short-circuited TiN(111)/ZrO2(001)/TiN(111) capacitor with a polar Pca2_1 film and Ti-terminated electrodes, 8 cation planes thick, rock-salt TiN strained to fit the film, abrupt single-domain model, polarization counted from cubic fluorite, with 1/2 O removed for each outermost cation at its top interface; PBEsol on r2SCAN+rVV10 geometries (remark: not checked against measurements; a band edge is near the Fermi level in r2SCAN+rVV10, so carriers may spill into the film; electrons in the film probably pin an interface's barrier; such voltages were far off in lab checks, mostly with the wrong sign); built-in voltage (top electron barrier minus bottom, at zero displacement field): -0.19 V